DFT results

| compound | space group | case | experimental value | functional | remark | result |
|---|---|---|---|---|---|---|
| 3R-calcium digermanide | - | (11-20) surface plane, 3.9 Å slab | - | PBEsol | - | work function 3.16 eV |
| RbKAuBi intermetallic | #40 | Te incorporated on the Bi sublattice, 1 of 8 replaced | - | PBEsol | doubtful | substitution energy -0.47 eV |
| copper indium hafnium oxide CuInHf2O6 | #146 | neutral In-on-Hf antisite defect (site 1 of 2), 40 atoms per supercell | - | r2SCAN+D3(BJ) | - | largest spin moment on one atom 0.226 μB |
| Pb2Sn2S3Te | #2 | neutral S-on-Pb antisite defect, 32 atoms per supercell | - | HSE06 | - | calculated widest gap near the Fermi level 0.677 eV; calculated gap between filled and empty levels 0.677 eV |
| CsRbMgMnF6 | #47 | - | - | RS-DDH | - | largest spin moment on one atom 4.667 μB |
| Cs2WBr6 | Fm-3m | (111) surface, 12.2 Å film | - | PET-OMAD-S (machine-learned potential) | - | surface energy 0.07 J/m2 |
| ruthenium copper oxide RuCu3O6 | #148 | Ir incorporated on the Ru sublattice (site 1 of 2), 1 of 4 replaced | - | r2SCAN | doubtful | substitution energy 0.98 eV |
| MgSnSi2O6 | - | neutral O monovacancy (next to 1 Mg and 2 Si) in a sheet, 30 atoms per supercell | - | HSEsol | doubtful | electron affinity 0.73 eV |
| potassium hexabromoosmate | #12 | (110) surface plane, 17.6 Å slab | - | mBEEF | - | electron affinity 5.47 eV |
| Ba5Ga2Bi5 | C2/m | (110) surface, 4.5 Å film | - | HSE06 | - | calculated band gap 0.00 eV |
| indium tin telluride InSn2Te3 | #164 | (11-20) surface plane, 6.6 Å slab | - | r2SCAN | - | mean distance to the nearest neighbour 3.042 Å; distance between the film's outermost nuclei 4.686 Å; shortest distance between two atoms 2.973 Å |
| scandium niobium boride ScNb2B6 | #191 | (10-10) surface plane, 18.6 Å slab | - | r2SCAN+D3(BJ) | - | density of states within about 0.2 eV of the Fermi level 0.202 states/eV per atom |
| Sn2PtSe6 | P-31m | sheet, 4 layers | - | optB88-vdW | - | electron affinity 4.88 eV |
| YZn2Ga2 intermetallic | #139 | - | - | PET-OMAD-S (machine-learned potential) | - | elastic constant C44 42.43 GPa; Poisson's ratio (Hill average) 0.299 |
| RuRh2Ga3 intermetallic | #123 | neutral Ga monovacancy (14-fold site), 24 atoms per supercell | - | r2SCAN | - | mean outward shift of the defect site's first shell of neighbours -0.012 Å; largest shift of a host atom 0.084 Å |
| Nb3Ru intermetallic | #223 | neutral Nb monovacancy, 32 atoms per supercell | - | r2SCAN | - | density of states within about 0.4 eV of the Fermi level 0.789 states/eV per atom |
| Cu4SiGeTe6 | #8 | - | - | PET-MAD-S 1.6 (machine-learned potential) | - | transverse speed of sound in a polycrystal 1.990 km/s; elastic Debye temperature 222.4 K |
| Cs2LiAgCl4 | P4mm | - | - | MACE-MPA-0 (machine-learned potential) | - | energy of formation -1.67 eV/atom |
| In12GaSn3 intermetallic | #123 | neutral In monovacancy (site 3 of 5), 32 atoms per supercell | - | mBEEF | - | density of states within about 0.4 eV of the Fermi level 0.475 states/eV per atom |
| Cu10Sn3 | P63/m | Pb substituting for Sn, 1 in 6 | - | PET-OMat-S (machine-learned potential) | - | substitution energy 0.82 eV |
| TiVCrMn intermetallic | #99 | W incorporated on the Mn sublattice, 1 of 8 replaced | - | r2SCAN+rVV10 | - | substitution energy 0.82 eV |
| Pt3Ni7 | C2/m | - | Pt0.3Ni0.7 (alloy, Fm-3m): formation enthalpy = -7.811 kJ/mol (298 K, solid solution, from solid Pt and Ni) | r2SCAN | - | energy of formation -0.09 eV/atom |
| Pd2Ni2Zn3 intermetallic | #166 | (10-11) surface plane, 10.5 Å slab | - | r2SCAN+rVV10 | - | surface energy 1.90 J/m2 |
| potassium chromium osmium oxide KCrOsO6 | #149 | - | - | MACE-MPA-0 (machine-learned potential) | not the ground state | elastic constant C44 9.55 GPa; Poisson's ratio (Hill average) 0.322; longitudinal speed of sound in a polycrystal 4.011 km/s; transverse speed of sound in a polycrystal 2.055 km/s; elastic Debye temperature 273.6 K |